B in place of one Nb atom 2.2 Å below the Nb(110) surface by r2SCAN+rVV10 on rescaled rev-vdW-DF2 geometries (remark: the same calculation in rev-vdW-DF2 missed its lab check on pure metals) => reaction energy of B-for-Nb substitution by BH₃ gas, with 3/2 H₂(g) and solid Nb as by-products -0.07 eV, segregation energy ΔE_seg referenced to a like site 4.6 Å beneath the surface (negative values favour this site) -0.26 eV
Ni substituting for one Al atom at a depth of 4.7 Å in Al(111) by BEEF-vdW on rescaled rev-vdW-DF2 geometries (remark: the same calculation in rev-vdW-DF2 missed its lab check on pure metals) => substitution energy relative to bulk Al and ferromagnetic bulk Ni -0.79 eV
substitutional O at the Ti site 1.8 Å below the Si-terminated C54-TiSi₂(111) surface, c > b > a cell setting, O does not stay on the site when relaxed by rev-vdW-DF2 (remark: this method missed its lab check on pure metals; the clean surface is partly reconstructed; metastable, as the impurity lies over 1 eV lower away from the site) => substitution energy of O for Ti (O referenced to gas-phase H₂O minus H₂, Ti to solid Ti) 3.01 eV, segregation energy ΔE_seg referenced to a like site 4.7 Å beneath the surface (negative values favour this site) -0.35 eV
Br in place of one Mo atom in the top plane of the stepped Mo(321) surface, Br relaxes off the site by BEEF-vdW on rescaled rev-vdW-DF2 geometries (remark: the same calculation in rev-vdW-DF2 missed its lab check on pure metals) => Br_Mo defect formation energy with chemical potentials fixed by gas-phase HBr minus ½ H₂ for Br and the elemental solid for Mo -2.12 eV, segregation energy ΔE_seg referenced to a like site 4.0 Å beneath the surface (negative values favour this site) -6.01 eV
Ni₂Si(100) (δ phase, Ni termination) with Sb on one top-plane Ni site, lattice constants ordered b < a < c by RPBE on rescaled rev-vdW-DF2 geometries (remark: the same calculation in rev-vdW-DF2 missed its lab check on pure metals; the clean slab may be magnetic) => substitution energy of Sb for Ni (Sb referenced to gas-phase SbH₃ minus 3/2 H₂, Ni to ferromagnetic bulk Ni) -1.36 eV
Cu substituting for one Al atom at a depth of 2.1 Å in Al/Ni-terminated NiAl(110) by rev-vdW-DF2 (remark: this method missed its lab check on pure metals) => substitution energy of Cu for Al relative to bulk Cu and bulk Al 1.24 eV, segregation energy ΔE_seg referenced to a like site 4.2 Å beneath the surface (negative values favour this site) 0.16 eV
Si-terminated tetragonal WSi₂(112) with one W atom 5.1 Å below the surface replaced by Br by BEEF-vdW on rescaled rev-vdW-DF2 geometries (remark: the same calculation in rev-vdW-DF2 missed its lab check on pure metals; metastable, as a structure with a displaced host atom lies lower) => Br_W defect formation energy with chemical potentials fixed by gas-phase HBr minus ½ H₂ for Br and the elemental solid for W 7.24 eV
Ir_Pd in a-Pd₇₈Cu₆Si₁₆, averaged over sites by r2SCAN (remark: not checked against measurements; a learned potential made the glass) => substitution energy relative to bulk Ir and bulk Pd 0.84 eV
Pd_W in a-WN, averaged over sites by PBEsol on r2SCAN geometries (remark: not checked against measurements; a learned potential made the glass) => substitution energy relative to bulk Pd and bulk W 1.26 eV
Pd(100) with one top-layer Pd atom replaced by Ti by RPBE on rescaled rev-vdW-DF2 geometries (remark: the same calculation in rev-vdW-DF2 missed its lab check on pure metals) => substitution energy of Ti for Pd relative to bulk Ti and bulk Pd -2.43 eV, segregation energy ΔE_seg referenced to a like site 3.9 Å beneath the surface (negative values favour this site) 0.79 eV
one S-for-Al substitution 5.4 Å deep in Al₃Ti(110) with Al termination by RPBE on rescaled rev-vdW-DF2 geometries (remark: the same calculation in rev-vdW-DF2 missed its lab check on pure metals; not fully relaxed) => substitution energy of S for Al (S referenced to gas-phase H₂S minus H₂, Al to solid Al) 0.74 eV
substitutional Ti at a top-layer Si site of Ni/Si-terminated NiSi(111), lattice constants ordered b < a < c by rev-vdW-DF2 (remark: this method missed its lab check on pure metals) => substitution energy of Ti for Si relative to bulk Ti and bulk Si 0.23 eV, segregation energy ΔE_seg referenced to a like site 4.9 Å beneath the surface (negative values favour this site) -0.31 eV
carbon substituted for one ruthenium atom 0.2 Å beneath the CsCl-type RuSi(110) surface terminated by both ruthenium and silicon, C moves off-site on relaxation by r2SCAN+rVV10 on rescaled rev-vdW-DF2 geometries (remark: the same calculation in rev-vdW-DF2 missed its lab check on pure metals) => C-on-Ru formation energy E_form (chemical potentials: gas-phase CH₄ − 2 H₂ for C, elemental solid for Ru) 4.02 eV, segregation energy ΔE_seg referenced to a like site 4.2 Å beneath the surface (negative values favour this site) -1.51 eV
Ag substituting for one Cu atom at a depth of 1.8 Å in Cu(100) by r2SCAN+rVV10 on rescaled rev-vdW-DF2 geometries (remark: the same calculation in rev-vdW-DF2 missed its lab check on pure metals) => substitution energy of Ag for Cu relative to bulk Ag and bulk Cu 0.57 eV, segregation energy ΔE_seg referenced to a like site 5.4 Å beneath the surface (negative values favour this site) 0.05 eV
Ni in place of one Sc atom 4.9 Å below the Al/Sc-terminated Al3Sc(111) surface by BEEF-vdW on rescaled rev-vdW-DF2 geometries (remark: the same calculation in rev-vdW-DF2 missed its lab check on pure metals) => substitution energy relative to bulk Sc and ferromagnetic bulk Ni 1.86 eV
Ga substituting for one Co atom at a depth of 0.1 Å in Co/Si-terminated CoSi(100) by rev-vdW-DF2 (remark: this method missed its lab check on pure metals; the clean slab may be magnetic) => substitution energy of Ga for Co (Ga referenced to gas-phase GaH₃ minus 3/2 H₂, Co to ferromagnetic bulk Co) -1.16 eV